Calculations on a two-dimensional structure of ReNbS<sub>2</sub>Te<sub>2</sub> (in-plane ε<sub>xx</sub> = ε<sub>yy</sub> = +1.2%) with DFT (PBEsol) yield an energy relative to the unstrained structure of 3.301 meV per atom and a mean in-plane stress (σ<sub>xx</sub> + σ<sub>yy</sub>)/2 (negative in compression) of 1.519 N/m.
With r2SCAN meta-GGA, we obtain for orthorhombic nickel monosilicide [Pnma] ((100) in-plane biaxial strain of +2.4%) a density of electronic states g(E) within roughly 0.2 eV on either side of the Fermi level of 0.281 states/eV per atom, an energy relative to the unstrained structure of 12.82 meV per atom and an average in-plane stress (σ<sub>xx</sub> + σ<sub>yy</sub>)/2 (tensile > 0) of 7.040 GPa.